With r2SCAN+U, we obtain for GaCrMo2O8 in Cmm2 an OH* binding free energy ΔG_OH of 0.11 eV, an OER overpotential of 1.48 V, a free energy change from *OH to *O of 0.71 eV and an absolute deviation of ΔG_O − ΔG_OH from 1.6 eV of 0.89 eV.
Calculations on LaMoO5 in P-1 with r²SCAN yield an OH* binding free energy ΔG_OH of 0.88 eV.
With r2SCAN+U with 0 eV on Fe, we obtain for SrCdFeGaO5 in P212121 (u: Fe 0) an OH* binding free energy ΔG_OH of -0.05 eV.
Calculations on Fe5(BO3)4 in P-1 with r2SCAN+U yield an OH* binding free energy ΔG_OH of 0.65 eV.